Calculated properties

According to optB88-vdW, monoclinic Al2Se5 in C2/m has a volume of 25 Å³ per atom. According to HSE06, KNaTeBr6 in P312 (+1% uniaxial strain along [11-20], other dimensions held) has a computed smallest direct gap of 3.318 eV.